Task: estimate the HSE06 with spin-orbit coupling result for rubidium lead fluoride (RbPbF3) (R3c).
Answer: single-axis share of the spin texture at the conduction band minimum in HSE06 50 %, CBM spin splitting (HSE06) 385 meV, bandgap calculated using HSE06 with SOC 4.62 eV, fraction of the valence-band-edge spin texture along a single axis (HSE06) 50 %, VB-edge spin splitting Δv from HSE06 25 meV and linear spin-splitting coefficient at the valence band maximum (HSE06) 0.31 eV Å

Q: What does HSE06 with spin-orbit coupling give for PbGeTe2 (Pm)?
A: The single-axis share of the spin texture at the conduction band minimum in HSE06 is 99 %, the CBM spin splitting (HSE06) is 254 meV, the bandgap calculated using HSE06 with SOC is 0.13 eV, the VB-edge spin splitting Δv from HSE06 is 163 meV, the linear-in-k spin-splitting parameter of the conduction band edge from HSE06 is 3.72 eV Å and the HSE06-calculated overall uniaxial share of spin polarisation at the conduction band edge is 71 %.

Task: estimate the HSE06 with spin-orbit coupling result for Bi2Te3·4H2O (Cm).
Answer: single-axis share of the spin texture at the conduction band minimum in HSE06 61 %, CBM spin splitting (HSE06) 13 meV, bandgap calculated using HSE06 with SOC 0.42 eV, VB-edge spin splitting Δv from HSE06 79 meV, linear-in-k spin-splitting parameter of the conduction band edge from HSE06 0.70 eV Å and HSE06-calculated overall uniaxial share of spin polarisation at the conduction band edge 61 %

Task: estimate the HSE06 with spin-orbit coupling result for CsPbF3 (R3c).
Answer: single-axis share of the spin texture at the conduction band minimum in HSE06 50 %, CBM spin splitting (HSE06) 337 meV, bandgap calculated using HSE06 with SOC 3.79 eV, fraction of the valence-band-edge spin texture along a single axis (HSE06) 50 %, VB-edge spin splitting Δv from HSE06 30 meV and linear spin-splitting coefficient at the valence band maximum (HSE06) 0.42 eV Å

Task: estimate the HSE06 with spin-orbit coupling result for Cs2PbSbF (R3m).
Answer: single-axis share of the spin texture at the conduction band minimum in HSE06 50 %, CBM spin splitting (HSE06) 65 meV, bandgap calculated using HSE06 with SOC 0.56 eV, VB-edge spin splitting Δv from HSE06 0.000 meV, linear spin-splitting coefficient at the valence band maximum (HSE06) 0.00 eV Å and linear-in-k spin-splitting parameter of the conduction band edge from HSE06 2.11 eV Å

Task: estimate the HSE06 with spin-orbit coupling result for LuBiB15C11N15H26Te3 (P1).
Answer: single-axis share of the spin texture at the conduction band minimum in HSE06 50 %, CBM spin splitting (HSE06) 166 meV, conduction-band ΔSO (HSE06+SOC) 1.794 eV, bandgap calculated using HSE06 with SOC 0.37 eV, linear spin-splitting coefficient at the valence band maximum (HSE06) 0.02 eV Å and linear-in-k spin-splitting parameter of the conduction band edge from HSE06 2.02 eV Å

Q: What does HSE06 with spin-orbit coupling give for LaSb3Te6 (R3m)?
A: The single-axis share of the spin texture at the conduction band minimum in HSE06 is 50 %, the CBM spin splitting (HSE06) is 163 meV, the bandgap calculated using HSE06 with SOC is 0.11 eV, the fraction of the valence-band-edge spin texture along a single axis (HSE06) is 50 %, the VB-edge spin splitting Δv from HSE06 is 114 meV and the linear spin-splitting coefficient at the valence band maximum (HSE06) is 3.04 eV Å.

Q: What does HSE06 with spin-orbit coupling give for YBiZrO4Cl2 (I4mm)?
A: The single-axis share of the spin texture at the conduction band minimum in HSE06 is 50 %, the CBM spin splitting (HSE06) is 41 meV, the bandgap calculated using HSE06 with SOC is 3.63 eV, the VB-edge spin splitting Δv from HSE06 is 16 meV, the linear-in-k spin-splitting parameter of the conduction band edge from HSE06 is 0.64 eV Å and the HSE06-calculated overall uniaxial share of spin polarisation at the conduction band edge is 50 %.

Task: estimate the HSE06 with spin-orbit coupling result for BiZn(OH)Te2·5H2O (Cm).
Answer: single-axis share of the spin texture at the conduction band minimum in HSE06 57 %, CBM spin splitting (HSE06) 81 meV, bandgap calculated using HSE06 with SOC 0.70 eV, VB-edge spin splitting Δv from HSE06 184 meV, linear-in-k spin-splitting parameter of the conduction band edge from HSE06 1.35 eV Å and HSE06-calculated overall uniaxial share of spin polarisation at the conduction band edge 57 %

Q: What does HSE06 with spin-orbit coupling give for LaBi2Te4I (R3m)?
A: The single-axis share of the spin texture at the conduction band minimum in HSE06 is 50 %, the CBM spin splitting (HSE06) is 317 meV, the bandgap calculated using HSE06 with SOC is 0.19 eV, the fraction of the valence-band-edge spin texture along a single axis (HSE06) is 50 %, the VB-edge spin splitting Δv from HSE06 is 186 meV and the linear spin-splitting coefficient at the valence band maximum (HSE06) is 2.19 eV Å.

Task: estimate the HSE06 with spin-orbit coupling result for BiCd(OH)Te2·5H2O (Cm).
Answer: single-axis share of the spin texture at the conduction band minimum in HSE06 60 %, CBM spin splitting (HSE06) 21 meV, bandgap calculated using HSE06 with SOC 0.62 eV, VB-edge spin splitting Δv from HSE06 190 meV, linear-in-k spin-splitting parameter of the conduction band edge from HSE06 0.79 eV Å and HSE06-calculated overall uniaxial share of spin polarisation at the conduction band edge 60 %

Q: What does HSE06 with spin-orbit coupling give for K2HgSnTe4 (I-42m)?
A: The single-axis share of the spin texture at the conduction band minimum in HSE06 is 50 %, the CBM spin splitting (HSE06) is 4 meV, the bandgap calculated using HSE06 with SOC is 0.93 eV, the VB-edge spin splitting Δv from HSE06 is 14 meV, the VBM Rashba splitting coefficient calculated with HSE06 is 0.01 eV Å and the linear-in-k spin-splitting parameter of the conduction band edge from HSE06 is 0.23 eV Å.

Q: What does HSE06 with spin-orbit coupling give for LaSbTe3 (R3m)?
A: The single-axis share of the spin texture at the conduction band minimum in HSE06 is 50 %, the CBM spin splitting (HSE06) is 285 meV, the bandgap calculated using HSE06 with SOC is 0.49 eV, the fraction of the valence-band-edge spin texture along a single axis (HSE06) is 50 %, the VB-edge spin splitting Δv from HSE06 is 140 meV and the linear spin-splitting coefficient at the valence band maximum (HSE06) is 1.84 eV Å.

Task: estimate the HSE06 with spin-orbit coupling result for TlBaPbBiAsF5 (P3m1).
Answer: single-axis share of the spin texture at the conduction band minimum in HSE06 50 %, CBM spin splitting (HSE06) 152 meV, bandgap calculated using HSE06 with SOC 0.69 eV, fraction of the valence-band-edge spin texture along a single axis (HSE06) 50 %, VB-edge spin splitting Δv from HSE06 44 meV and linear spin-splitting coefficient at the valence band maximum (HSE06) 0.69 eV Å